Simulation summary

When an N atom (in C4H13HfN2O; bonded to 2 C and Hf; one of 2 alike) of the adsorbed product of the step O-Hf(NMe2)3* + H2O → O-Hf(NMe2)2(OH)* + HNMe2 (earlier: Hf(NMe2)4 binds at O-H and loses NMe2 as HNMe2) on OH-terminated m-ZrO2(001) (7.5 bridging OH nm⁻²) (surface coverage 0.93 nm⁻²) is calculated with HSE06 ΔSCF on r2SCAN+rVV10 geometries (remark: its lab check passed, but had no case like this; the product may have lower forms), the EB(N 1s) (adsorbate-free surface E_vac = 0, calibrated to one experimental line) is 402.39 eV.
We ran r2SCAN ΔSCF on r2SCAN+rVV10 geometries on an N atom (in C8H20N2OTa; bonded to C and Ta) of the adsorbed product of the step O-Ta(NtBu)(NEt2)2* + H2O → O-Ta(NtBu)(NEt2)(OH)* + HNEt2 (earlier: Ta(NtBu)(NEt2)3 binds at O-H and loses NEt2 as HNEt2) on a-Ta2O5 (4.7 OH/nm²) (surface coverage 0.79 nm⁻²) (remark: its lab check passed, but had no case like this; one small patch, and a learned potential made the glass; the surface is metastable, as it has a lower form; the product may have lower forms) and found that its EB(N 1s) (adsorbate-free surface E_vac = 0, calibrated to one experimental line) is 401.63 eV.
We ran PBEsol ΔSCF on r2SCAN+rVV10 geometries on an N atom (in C9H24N3Zr; bonded to 2 C and Zr; accepting an H bond from O; one of 3 alike) of the adsorbed product of the step O-H* + Zr(NEtMe)4 → O-Zr(NEtMe)3* + HNEtMe on surface-hydroxylated (0001) α-Al2O3 (areal density of bridging OH = 15.3 nm⁻²) (surface coverage 0.73 nm⁻²) (remark: its lab check passed, but had no case like this; the product may have lower forms) and found that its EB(N 1s) (adsorbate-free surface E_vac = 0, calibrated to one experimental line) is 401.45 eV.
When an N atom (in C5H16NSi, which has no bond to the surface; bonded to H, 2 C and Si; donating an H bond to O) of reacted SiMe3(NMe2) (turned into C5H16NSi (with H from the slab, with no bond to the surface)) on GaN(0001) with 75% OH and 25% H2O on the top-layer Ga sites (surface coverage 0.95 nm⁻²) is calculated with PBEsol ΔSCF on r2SCAN+rVV10 geometries (remark: its lab check passed, but had no case like this; the slab has an unscreened polarization field; the surface is metastable, as it has a lower form; the slab's own field lowers the top's lines by roughly 0.2 eV against the substrate's; other products may be lower), the EB(N 1s) (adsorbate-free surface E_vac = 0, calibrated to one experimental line) is 406.22 eV and the N 1s CLS relative to the substrate component is 3.85 eV.
When an N atom (in NH; bonded to H, and to N of the surface; accepting an H bond from N) of reacted atomic N (turned into NH (with H from the slab, on N)) on β-Si3N4(0001) with 6.0 NH2 and 6.0 NH per nm² (coverage 0.67 per nm²) is calculated with r2SCAN ΔSCF on r2SCAN+rVV10 geometries (remark: its lab check passed, but had no case like this; other products may be lower; less sure, as electrons probably drifted into a level that the hole pulls down; about the mean of a spin-split line), the EB(N 1s) (adsorbate-free surface E_vac = 0, calibrated to one experimental line) is 402.55 eV, the N 1s CLS relative to the substrate component is 2.13 eV and the N 1s final-state shift vs. the substrate line is 0.32 eV.
When an N atom (in C8H24N4Ta; bonded to 2 C and Ta; one of 2 alike) of the adsorbed product of the step O-H* + Ta(NMe2)5 → O-Ta(NMe2)4* + HNMe2 on hydroxylated monoclinic HfO2(001), with 7.6 bridging OH per nm² (coverage 0.95 per nm²) is calculated with HSE06 ΔSCF on r2SCAN+rVV10 geometries (remark: its lab check passed, but had no case like this; the product may have lower forms), the EB(N 1s) (adsorbate-free surface E_vac = 0, calibrated to one experimental line) is 402.86 eV.
We ran PBEsol ΔSCF on r2SCAN+rVV10 geometries on an N atom (bonded to 2 C and Zr) of intact adsorbed Zr(NMe2)4 on clean C54 TiSi2(001) surface (surface coverage 0.64 nm⁻²) (remark: its lab check passed, but had no case like this; the thin slab distorts; the surface is metastable, as it has a lower form; a bond of the surface opens; the hole is probably overscreened in this small cell; a charge-transfer final state, so the main line may lie higher) and found that its N 1s BE (vs. EF, one-point calibration to experiment) is 398.37 eV.
When an N atom (in C2H6N; bonded to 2 C, and to Ti of the surface) of the adsorbed product of the step W(NtBu)2(NMe2)2 → W(NtBu)2(NMe2)* + NMe2* on clean (100) surface of TiN (surface coverage 0.86 nm⁻²) is calculated with PBEsol ΔSCF on r2SCAN+rVV10 geometries (remark: its lab check passed, but had no case like this; the product may have lower forms), the N 1s BE (vs. EF, one-point calibration to experiment) is 397.96 eV and the N 1s CLS relative to the substrate component is 0.53 eV.
We ran HSE06 ΔSCF on r2SCAN+rVV10 geometries on an N atom (bonded to 2 H and C, and to Cu of the surface) of intact adsorbed aniline on clean (111) surface of Cu2O (surface coverage 0.81 nm⁻²) (remark: its lab check passed, but had no case like this; another termination may be more stable; the surface is metastable, as it has a lower form; includes a rearrangement of the slab) and found that its EB(N 1s) (adsorbate-free surface E_vac = 0, calibrated to one experimental line) is 406.25 eV.
We ran r2SCAN ΔSCF on r2SCAN+rVV10 geometries on an N atom (bonded to 2 C and Hf; one of 2 alike) of intact adsorbed Hf(NEtMe)4 on clean (111) surface of aluminum (surface coverage 0.69 nm⁻²) (remark: its lab check passed, but had no case like this; the hole is probably overscreened in this small cell) and found that its N 1s BE (vs. EF, one-point calibration to experiment) is 398.60 eV.
When an N atom (bonded to 2 C and Hf, and to Ga of the surface; N-C 1.47 to 1.48 Å, N-Hf 2.51 Å, N-surface Ga 1.94 Å; one of 2 alike) of intact adsorbed HfCp(NMe2)3 on bare β-Ga2O3(010) (coverage 0.73 per nm²) is calculated with PBEsol ΔSCF on r2SCAN+rVV10 geometries (remark: its lab check passed, but had no case like this; the surface is metastable, as it has a lower form; partly dissociated, with a bond stretched by over 18%; a bond of the surface opens), the EB(N 1s) (adsorbate-free surface E_vac = 0, calibrated to one experimental line) is 404.57 eV.
When an N atom (bonded to C and Mo, and to 2 Ru of the surface) of intact adsorbed Mo(NtBu)2(NMe2)2 on Ru(0001) slab with an ordered (2×2) overlayer of O adatoms in threefold hcp positions (¼ monolayer) (surface coverage 0.57 nm⁻²) is calculated with RPBE ΔSCF on r2SCAN+rVV10 geometries (remark: its lab check passed, but had no case like this), the N 1s BE (vs. EF, one-point calibration to experiment) is 397.51 eV.
When an N atom (bonded to H, and to 3 Rh of the surface) of intact adsorbed NH on clean (111) surface of rhodium (surface coverage 1.01 nm⁻²) is calculated with r2SCAN ΔSCF on r2SCAN+rVV10 geometries, the N 1s BE (vs. EF, one-point calibration to experiment) is 397.61 eV.
When an N atom (bonded to 2 C and Si, and to Cu of the surface) of intact adsorbed SiH2(NEt2)2 on bare Cu(111) (coverage 0.67 per nm²) is calculated with PBEsol ΔSCF on r2SCAN+rVV10 geometries (remark: its lab check passed, but had no case like this), the N 1s BE (vs. EF, one-point calibration to experiment) is 398.74 eV.
When an N atom (in CH5GaN; bonded to 2 H and Ga; accepting an H bond from O) of the adsorbed product of the step O-GaMe2* + NH3 → O-GaMe(NH2)* + CH4 (earlier: GaMe3 binds at O-H and loses Me as CH4) on α-cristobalite SiO2(101) with 4.9 single silanols per nm² (coverage 0.61 per nm²) is calculated with PBEsol ΔSCF on r2SCAN+rVV10 geometries (remark: its lab check passed, but had no case like this; the product may have lower forms), the EB(N 1s) (adsorbate-free surface E_vac = 0, calibrated to one experimental line) is 404.51 eV.
We ran PBEsol ΔSCF on HSE06 geometries on an N atom (bonded to 3 Si at 1.80 to 1.81 Å; 3.2 Å from the defect's centre; 1.0 Å into the 4H-SiC from the interface at the C face (000-1) of 4H-SiC) at interstitial H (charge -1; 0.2 Å into the amorphous SiO2 from the interface at the C face (000-1) of 4H-SiC) in a stack of nitrided SiO2 layer on the basal faces of 4H-SiC (remark: atoms' shifts narrowly missed their lab check; one small model of the interface; atoms move off their sites) and found that its N 1s core-electron binding energy (CEBE) from the 4H-SiC VBM, with one-line calibration to experiment is 396.57 eV.
When an N atom (in C10H31N5Ta; bonded to 2 C and Ta; one of 4 alike) of reacted Ta(NMe2)5 (turned into C10H31N5Ta (with H from the slab, on O)) on hydroxylated anatase TiO2(001), with 4.7 terminal OH per nm² (coverage 0.78 per nm²) is calculated with HSE06 ΔSCF on r2SCAN+rVV10 geometries (remark: its lab check passed, but had no case like this; the real surface's full reconstruction is left out; other products may be lower), the EB(N 1s) (adsorbate-free surface E_vac = 0, calibrated to one experimental line) is 402.90 eV.
When an N atom (in C6H18AlN3; bonded to 2 C and Al, and to Si of the surface) of reacted Al(NMe2)3 (turned into C6H18AlClN3 (with Cl from the slab, on Si)) on silicon (100) surface in the 2×1 reconstruction with one chlorine atom bonded to each dimer atom (surface coverage 0.85 nm⁻²) is calculated with r2SCAN ΔSCF on r2SCAN+rVV10 geometries (remark: its lab check passed, but had no case like this; other products may be lower), the EB(N 1s) (adsorbate-free surface E_vac = 0, calibrated to one experimental line) is 404.57 eV.
When an N atom (in C12H30HfN3; bonded to 2 C and Hf; one of 3 alike) of reacted Hf(NEt2)4 (split into C12H30HfN3 (on O) and C4H10N (on Mo)) on Mo(110), with half a layer of O in threefold hollows (2×1) (coverage 0.55 per nm²) is calculated with r2SCAN ΔSCF on r2SCAN+rVV10 geometries (remark: its lab check passed, but had no case like this; other products may be lower), the N 1s BE (vs. EF, one-point calibration to experiment) is 397.43 eV.
When an N atom (bonded to 5 Ti at 2.09 to 2.27 Å and 1 La at 2.87 Å; bonded to the added La; in the electrode's outer plane) at La on Hf's site (2.8 Å into the monoclinic HfO2(010) from the electrode's outer plane) in a stack of O-enriched TiN(001)/monoclinic HfO2(010)/TiN(001) heterostructure (O excess of 3.7 nm⁻²) is calculated with LAK ΔSCF on r2SCAN geometries (remark: atoms' shifts narrowly missed their lab check; one small model of the interface), the Fermi-level-referenced N 1s binding energy (calibrated with one measured line) is 396.56 eV and the N 1s XPS peak shift on the binding-energy scale, measured from the mean position inside the defect-free electrode is -0.53 eV.
We ran HSE06 ΔSCF on r2SCAN+rVV10 geometries on a surface N atom (bonded to 3 Al, and to Ta of the adsorbate; 0.1 Å above the adsorbate-free surface's top heavy atom; one of 2 alike) beside intact adsorbed TaCl5 on clean (10-10) surface of AlN (surface coverage 1.08 nm⁻²) (remark: its lab check passed, but had no case like this; partly dissociated, with a bond stretched by over 18%; at best metastable, as a reacted form is lower) and found that its EB(N 1s) (adsorbate-free surface E_vac = 0, calibrated to one experimental line) is 401.76 eV and its N 1s CLS relative to the substrate component is 0.64 eV.
We ran RPBE ΔSCF on r2SCAN+rVV10 geometries on an N atom (in C4H12N2Ti; bonded to 2 C and Ti) of the adsorbed product of the step Ti(NMe2)3* → Ti(NMe2)2* + NMe2* (earlier: Ti(NMe2)4 dissociates at its bond to NMe2) on bare Ir(111) (coverage 0.98 per nm²) (remark: its lab check passed, but had no case like this; the product may have lower forms) and found that its N 1s BE (vs. EF, one-point calibration to experiment) is 397.64 eV.
When an N atom (in C8H26N4Sn; bonded to 2 C and Sn; accepting an H bond from O) of reacted Sn(NMe2)4 (turned into C8H26N4Sn (with H2 from the slab, on Ge)) on Si0.5Ge0.5(100), with OH on each dimer's Si and H on its Ge, on alternate sides of the row (coverage 0.82 per nm²) is calculated with r2SCAN ΔSCF on r2SCAN+rVV10 geometries (remark: its lab check passed, but had no case like this; one random arrangement of the alloy; other products may be lower), the EB(N 1s) (adsorbate-free surface E_vac = 0, calibrated to one experimental line) is 402.92 eV.
We ran r2SCAN ΔSCF on r2SCAN+rVV10 geometries on an N atom (bonded to H and 2 C, and to W of the surface) of intact adsorbed HNMe2 on clean (110) surface of tungsten (surface coverage 0.88 nm⁻²) (remark: its lab check passed, but had no case like this) and found that its N 1s BE (vs. EF, one-point calibration to experiment) is 400.08 eV.
We ran HSE06 ΔSCF on r2SCAN+rVV10 geometries on an N atom (in C6H14N; bonded to 2 C, and to Ge of the surface) of the adsorbed product of the step SiH3(NiPr2) → SiH3* + NiPr2* on bare Ge(100), with buckled dimers (p(2×2)) (coverage 0.78 per nm²) (remark: its lab check passed, but had no case like this; the product may have lower forms) and found that its EB(N 1s) (adsorbate-free surface E_vac = 0, calibrated to one experimental line) is 402.30 eV.
When an N atom (bonded to 2 C and Sn; one of 2 alike) of intact adsorbed Sn(NMe2)4 on clean (110) surface of GaAs (surface coverage 0.74 nm⁻²) is calculated with PBEsol ΔSCF on r2SCAN+rVV10 geometries (remark: its lab check passed, but had no case like this; partly dissociated, with a bond stretched by over 18%), the EB(N 1s) (adsorbate-free surface E_vac = 0, calibrated to one experimental line) is 402.66 eV.
We ran PBEsol ΔSCF on r2SCAN+rVV10 geometries on an N atom (bonded to 2 C and Hf; one of 2 alike) of intact adsorbed Hf(NMe2)4 on bare bixbyite In2O3(111) (coverage 0.56 per nm²) (remark: its lab check passed, but had no case like this) and found that its EB(N 1s) (adsorbate-free surface E_vac = 0, calibrated to one experimental line) is 403.10 eV.